First-principles data

- Ca2BiSbO6 [R3, No. 146]: r2SCAN shifted to the HSE06 gap index of refraction at 589 nm for light polarized perpendicular to the c-axis 2.15, refractive index along the c axis at 589 nm 2.12
- Au5Sn [R32]: r²SCAN CIELAB lightness L* 87, a* 1, b* coordinate in CIELAB colour space 8, CIELAB chroma C* 9
- Ti4FePd3 [P4/mmm, No. 123]: r²SCAN computed band-gap energy 0.0 eV
- C12H4Cl8CrN2 [C2/c, No. 15]: r2SCAN+rVV10 energy above the convex hull 308 meV per atom, energy of cohesion 4.80 eV atom⁻¹, ρ 1.99 g/cm3
- Y3NTe3 [P21/c]: r2SCAN+rVV10 shifted to the HSE06 gap computed onset energy in excess of the band gap E_g 0.37 eV, photon energy at which the direct absorption coefficient reaches 10 μm⁻¹ 2.50 eV, optical absorption coefficient for vertical transitions at a wavelength of 589 nm 0.31 per μm, ideal solar cell efficiency for a 0.5 μm thick absorber with direct absorption only 16.7 %
- TaNi15Ge4 [P4/mmm]: r²SCAN bare plasma frequency ω_pl 1.94 eV, root-mean-square Fermi velocity 2.97 ×10⁵ m/s, product of resistivity and mean free path 39.9 ×10⁻¹⁶ Ω m², smallest principal plasma frequency 1.27 eV, ħω_p (max) 2.20 eV, electrical resistivity times electron mean free path (ρ·λ) for transport along the best axis 30.5 ×10⁻¹⁶ Ω m²
- CsBe2SbCl8 [R-3, No. 148]: r2SCAN shifted to the HSE06 gap+SOC photon energy at which the direct absorption coefficient reaches 1 μm⁻¹ 4.04 eV, computed onset energy in excess of the band gap E_g 0.12 eV, photon energy at which the direct absorption coefficient reaches 10 μm⁻¹ 4.04 eV, optical absorption coefficient for vertical transitions at a wavelength of 589 nm 0.00 per μm, ideal solar cell efficiency for a 0.5 μm thick absorber with direct absorption only 0.0 %
- InGa5I6 [C2/m, No. 12]: r2SCAN+rVV10 ΔE_f -0.3 eV atom⁻¹
- K2CrI4 [I4/mmm, No. 139]: r2SCAN+U+rVV10 imaginary part of the dielectric constant due to interband transitions at 0.5 eV 3.4, imaginary part of the dielectric constant due to interband transitions at 0.75 eV 1.9, imaginary part of the dielectric constant due to interband transitions at 1 eV 0.52, imaginary part of the dielectric constant due to interband transitions at 1.25 eV 0.21, imaginary part of the dielectric constant due to interband transitions at 1.5 eV 0.09, imaginary part of the dielectric constant due to interband transitions at 2 eV 0.34
- K4ScPu3O8 [R-3m, No. 166]: r²SCAN magnetization 0.67 T
- TlCu5V3O13 [P-1, No. 2]: r2SCAN+U magnetization M 0.0 μ_B/atom
- MgMnGa4Se8 [P-4, No. 81]: r2SCAN+rVV10 bulk elastic modulus 41 GPa
- LaYSc [P4/nmm, No. 129]: r²SCAN number of electrons in occupied 3d states per Sc atom 1.8, occupied Sc 3d band centre relative to E_F -0.87 eV
- CrN [Pmmn, No. 59]: r²SCAN shortest Cr–N distance 1.88 angstrom
- Rb2CeUS4 [P2/m, No. 10]: r2SCAN+rVV10 magnetization M 0.5 μ_B/atom
- rock-salt CsCl [Fm-3m]: r2SCAN+rVV10 number of electrons in occupied 5p states per Cs atom 6.0, occupied Cs 5p band center relative to the valence band maximum -5.80 eV, number of electrons in occupied 3p states per Cl atom 5.8, occupied Cl 3p band center relative to the valence band maximum -0.26 eV
- ordered Rb0.5K0.5Au2As [I-4, No. 82]: r2SCAN+rVV10 ΔE_f -0.3 eV atom⁻¹
- Sc2Ru5SiB2 [P4/mbm, No. 127]: r²SCAN V/N 13 Å³/atom
- 9R perovskite BaSiO3: r²SCAN bulk elastic modulus 149 GPa
- TlCoCrSe3 [P21/m]: r2SCAN shifted to the HSE06 gap index of refraction at 7° to the a-axis for a wavelength of 589 nm 3.37, n_b(589 nm) 3.59, refractive index at 589 nm nearly normal to the ab plane 3.89
- Li2BaSnS4 [I-42m]: r²SCAN energy above the convex hull 0.0 meV per atom, energy of cohesion 3.99 eV atom⁻¹, ρ 3.45 g/cm3, formation energy with SOC -1.453 eV atom⁻¹ [experimental value: density 3.52 g/cm³ (tetragonal, calculated from X-ray cell)]
- Cd(NH3)2Cl2 [C2/m, No. 12]: r2SCAN+SOC spin splitting of the valence band 0.00 meV, valence-band spin-splitting coefficient α 0.00 eV Å, spin splitting Δ_CB 0.00 meV, coefficient α of the linear-in-k spin splitting in the conduction band 0.00 eV Å
- VPd9Zn2 [P4/mmm]: r²SCAN shortest Pd–Pd bond length 2.71 angstrom, shortest V–Pd distance 2.71 angstrom, shortest Pd–Zn distance 2.72 angstrom
- Li3Co(CO3)(PO4) [P21/m, No. 11]: r2SCAN+U number of electrons in occupied 3d states per Co atom 7.2, occupied Co 3d band center relative to the valence band maximum -2.15 eV, number of electrons in occupied 2p states per C atom 1.4, occupied C 2p band center relative to the valence band maximum -6.34 eV, number of electrons in occupied 3p states per P atom 1.1, occupied P 3p band center relative to the valence band maximum -5.78 eV